monoclinic Ga6P3Sb2As(100) surface (C2, No. 5), t_film = 6.1 Å | DFT (r2SCAN) | electron affinity (EA): 4.7 eV